Calculations on a sulfur-on-iodine substitution (site 1 of 2) in 4H-cadmium diiodide (P63mc) (site fraction 1/16) with PBE+D3 yield a largest local spin magnetic moment μ_spin of 0.423 Bohr magnetons.
With DFT-PBE, we obtain for N substituting for C (site 5 of 5) in SnSi4C5 (R3m) (1 in 15) a ΔE_sub of 0.21 eV.
Calculations on a neutral copper vacancy in copper monoxide (P42/mmc) (cell size N_atoms = 32) with DFT-PBE yield a density of states N(E) averaged over approximately EF ± 0.4 eV of 0.527 states/eV per atom.
Calculations on Co3NiSi4 (P21) with DFT-PBEsol yield a density of states N(E) averaged over approximately EF ± 0.4 eV of 0.364 states/eV per atom.
Calculations on the (11-20) surface plane of MgS3Zn2 (R3m) (3.8 Å thick film) with HSEsol yield a computed minimum direct band gap of 4.362 eV.
Calculations on HfPtSi (Pnma) with DFT-PBE (remark: doubtful: it includes the strain energy of another functional's geometry) yield an E_form of -1.07 eV per atom.
Calculations on GaInSb2 (P3m1) with DFT-PBEsol yield an atomic volume of 31.6 A^3/atom.
Calculations on Hf2O8TiZr (P1) with DFT-PBEsol yield a calculated density of 7.832 g/cm^3, an average nearest-neighbour interatomic distance of 2.006 Å, a unit-cell parameter a of 5.031 Å, a b lattice parameter of 5.095 Å, a lattice parameter c of 5.234 Å and a mean bond length at the Ti site for 7-fold coordination of 2.076 Å.
Calculations on C2WZr (P-6m2) with DFT-PBEsol yield a bulk elastic modulus of 309 GPa.
Calculations on YAgAu3In (R3m) with PET-OMat-S (machine-learned potential) yield an atomic volume of 20.6 A^3/atom.
With PET-OMAD-S (machine-learned potential), we obtain for Au3NbSe3S (R3m) an atomic volume of 26.8 A^3/atom.
With HSE06@PBE, we obtain for a freestanding sheet of BiInSe3 (R3m) (layer count 1) (remark: doubtful) a conduction band minimum below the vacuum level of 4.74 eV.